First-principles data

Q: What does DFT (PBEsol) give for ordered HgBr₀.₅I₀.₅ [I4mm]?
A: The mean atomic volume is 32 A^3/atom.

Task: estimate the HSE03 result for a sheet of TiSnS2Se2 (on the lattice of HfSnS2Se2) (remark: doubtful: this k-mesh is coarse for a metal).
Answer: valence band maximum below the vacuum level 6.4 eV